First-principles data

Formula & Space group & Method & Atomic volume [Å³/atom] \\
\hline
CrCu4Se5 & #166 & r2SCAN+rVV10 & 19.3 \\